Computed values

rev-vdW-DF2 gives the reaction AlH2(N(CH3)3)* → AlH(N(CH3)3)* + H* on Al/Cu-terminated θ-CuAl2(101) an Al-H bond length in the transition state (breaking bond) of 2.01 angstrom, an abs(ν_imag) at the TS, rigid slab of 427 cm^-1, a total net Bader charge of the adsorbed species in the TS geometry of -0.30 e and a ZPE(TS) − ZPE(reactant state) of -0.05 eV.
r2SCAN+rVV10 gives the etch step (*O)2Si(OH)2 + HF(g) → (*O)SiF(OH)2 + *OH (HF breaking the Si-O back bond) on amorphous SiO2 surface with an OH density of 4.1 nm⁻² (at one SiO₄ unit with initial-state Si–O distances of 1.60, 1.63, 1.64 and 1.64 Å, lateral cell area 1.45 nm²) (remark: this method missed its lab check on barriers; one patch of a glass that a learned potential made; one site of one small amorphous model; the surface is metastable, as it has a lower form) an activation energy Ea, referenced to the adsorbed state of 1.13 eV and an Ea,rev of 0.93 eV.
HSE06 hybrid DFT gives a Rh substitutional on Hf in t-HfO2 (chemical potentials referenced to the elemental phases) (remark: a hybrid suits this metal reservoir poorly; not checked against measurements) an E_form at the VBM (q = -3) of 19.55 eV.
HSE06 hybrid DFT gives a Rh substitutional on Ge in Ge4SeS3 (P-1, no. 2) (ordered alloy, Wyckoff 2i, site coordination 2 S + 1 Se, d_avg = 2.48 Å) a nearest-neighbour Rh–S distance, charge state +1 of 2.37 angstrom, an off-center displacement of Rh (charge state +1) of 0.87 angstrom, a nearest-neighbour Rh–S distance, charge state 0 of 2.36 angstrom, an off-center displacement of Rh (charge state 0) of 0.85 angstrom, a nearest-neighbour Rh–S distance, charge state -1 of 2.34 angstrom and an off-center displacement of Rh (charge state -1) of 0.93 angstrom.